{"formula": "monoclinic GeSe12Sn5", "sg": "No. 5", "xc": "DFT (r2SCAN)", "remark": "doubtful: it includes the strain energy of another functional's geometry", "ΔHf [eV atom⁻¹]": -0.36}
{"formula": "ZrW2O8", "sg": "C2/c", "xc": "DFT (r2SCAN)", "ρ [g/cc]": 6.875, "average nearest-neighbour interatomic distance [angstrom]": 1.849, "a [angstrom]": 11.94, "lattice constant b [angstrom]": 7.483, "c-axis length [angstrom]": 7.483, "β (conventional cell) [deg]": 122.0, "expt.": "ZrW2O8 (P213): density = 5.08 g/cm³"}
{"formula": "trigonal S2Se2SnTi", "sg": "No. 164", "case": "Al replacing Ti, 1 in 4", "xc": "SCAN", "calculated largest eigenvalue gap in the neighborhood of the Fermi level [eV]": 0.332, "calculated E_gap (HOMO-LUMO) [eV]": 0.000}
{"formula": "triclinic As3La6Se2Te", "sg": "No. 2", "case": "Cl replacing Se, 1 in 6", "xc": "DFT (PBEsol)", "substitution energy [eV]": 0.45}
{"formula": "tetragonal AgSr5Zn4", "sg": "No. 123", "xc": "PET-OMAD-S (machine-learned potential)", "Voigt–Reuss–Hill shear modulus [GPa]": 20.01, "Hill-averaged Young's modulus [GPa]": 48.90, "elastic modulus C11 [GPa]": 52.00, "elastic modulus C12 [GPa]": 17.82, "elastic modulus C13 [GPa]": 18.20, "elastic modulus C33 [GPa]": 51.36}
{"formula": "orthorhombic NiPt6Zn2(0 0 1) surface", "sg": "No. 69", "case": "11.7 Å film", "xc": "hybrid DFT (HSE06)", "DOS near EF (about ±0.2 eV) [states/eV per atom]": 0.522}
{"formula": "hexagonal AgGe2La2Pd(11-20) surface", "sg": "No. 187", "case": "8.8 Å film", "xc": "HISS", "remark": "doubtful: it includes the strain energy of another functional's geometry", "surface energy γ [J/m^2]": 1.23}
{"formula": "Ti4NbC3N2", "sg": "R-3m", "case": "V substituting for Ti (site 1 of 2), 1 in 16", "xc": "DFT (r2SCAN)", "a [angstrom]": 3.050, "c-axis length [angstrom]": 37.44, "mean distance between the dopant and its 6 nearest neighbours [angstrom]": 2.133, "volume change per atom [%]": -0.503}
{"formula": "monoclinic Cd3Hg6S2Te8Zn", "sg": "No. 8", "xc": "DFT (r2SCAN)", "atomic volume [Å³ per atom]": 32.6}
{"formula": "tetragonal Al4CoIrNi2", "sg": "No. 107", "xc": "DFT (PBEsol)", "atomic volume [Å³ per atom]": 12.1}
{"formula": "Ga3FeN4", "sg": "P-43m", "xc": "MACE-MPA-0 (machine-learned potential)", "remark": "not the ground state", "transverse wave speed cT in a polycrystalline solid [km s⁻¹]": 3.624, "Debye temperature derived from elastic moduli [K]": 527.8}
{"formula": "Mg2ZnO3", "sg": "Ama2", "case": "(010) surface, 7.9 Å film", "xc": "DFT (LDA)", "EA [eV]": 3.75}
{"formula": "enargite-type copper selenophosphate", "case": "Pb replacing Cu (site 1 of 2), 1 in 12", "xc": "BEEF-vdW", "remark": "doubtful: it includes the strain energy of another functional's geometry", "substitution energy [eV]": 0.45}
{"formula": "tetragonal Au2BaMg2", "sg": "No. 139", "case": "neutral Mg vacancy defect, 25-atom cell, from the pure elements", "xc": "DFT (PBEsol)", "energy of formation [eV]": 1.22}
{"formula": "Sc2AsSb", "sg": "P63/mmc", "case": "neutral Sb vacancy, 32-atom cell", "xc": "DFT (PBEsol)", "DOS near EF (about ±0.4 eV) [states/eV per atom]": 0.445}
{"formula": "orthorhombic Mg4MoN8W3", "sg": "No. 44", "xc": "DFT (PBEsol)", "ΔHf [eV atom⁻¹]": -1.09}
{"formula": "hexagonal Br3FrMn", "sg": "No. 194", "xc": "DD-r2SCANH", "remark": "not the ground state", "calculated largest eigenvalue gap in the neighborhood of the Fermi level [eV]": 5.614, "calculated E_gap (HOMO-LUMO) [eV]": 5.614, "highest spin moment of any atom [μB]": 4.602}
{"formula": "triclinic Cu3MgZn9", "sg": "No. 2", "case": "neutral Cu vacancy defect (next to 10 Zn), 26-atom cell", "xc": "DFT (r2SCAN)", "mean radial displacement of the defect's first coordination shell (positive outward) [angstrom]": -0.046, "largest host-atom relaxation distance [angstrom]": 0.113}
{"formula": "monoclinic HfTe6VZr", "sg": "No. 8", "xc": "rVV10", "DOS near EF (about ±0.4 eV) [states/eV per atom]": 0.539, "near-EF spin polarization [%]": 52.55, "highest spin moment of any atom [μB]": 1.657, "energy of mixing ΔE_mix (reference states: Zr2VTe6 and Hf2VTe6, both in space group C2/m) [meV/atom]": -0.287}
{"formula": "monoclinic Al4O2PbTi11", "sg": "No. 6", "case": "far pair", "xc": "PET-OMat-S (machine-learned potential)", "defect pairing energy (negative when pairing is favourable) [eV]": -0.127}
{"formula": "trigonal BaBiO6Rh(11-20) surface", "sg": "No. 149", "case": "10.8 Å film", "xc": "DFT (LDA)", "magnetic moment per atom [μB/atom]": 0.11}
{"formula": "cubic FeMn2Sn(1 1 0) surface", "sg": "No. 216", "case": "4.2 Å film", "xc": "DFT (r2SCAN)", "average nearest-neighbour interatomic distance [angstrom]": 2.686, "height difference between the highest and lowest nuclei in the film [angstrom]": 3.114, "shortest interatomic distance [angstrom]": 2.662}
{"formula": "cubic Fe3Ge", "sg": "No. 225", "case": "Ga replacing Fe (next to 8 Fe), 1 in 24", "xc": "DFT (PBEsol)", "DOS near EF (about ±0.4 eV) [states/eV per atom]": 0.963, "near-EF spin polarization [%]": 0.51, "total magnetization of the cell [μB]": 35.75, "highest spin moment of any atom [μB]": 2.574}
{"formula": "tetragonal HfIn3Sc2", "sg": "No. 123", "case": "neutral In vacancy defect (next to 4 In and 8 Sc), 24-atom cell", "xc": "hybrid DFT (HSE06)", "DOS near EF (about ±0.4 eV) [states/eV per atom]": 0.643}